Compound & System & Method & Remark & Ga 1s binding energy shift in the initial-state approximation, relative to the Ga mean in the pristine film [eV] & ΔE$_{B}$(Ga 1s, initial state) with respect to the same site in the defect-free cell [eV] \\
\hline
amorphous InGaZnO$_{4}$ & Ga atom (bonded to 4 O; 3.55 Å from the defect) at an O vacancy holding two H (charge +2; as one H on metal and a hydroxyl; the missing O was bonded to 2 Ga and 1 Zn; nearest metals Ga at 2.0 Å, Zn at 2.1 Å, Ga at 2.5 Å, Ga at 3.1 Å and In at 3.4 Å) & DFT-r2SCAN & not checked against measurements; a learned potential made the glass; without the cell's charged background, about 0.2 eV higher per unit of positive charge; with the core hole its sign may differ & -0.06 & 0.11 \\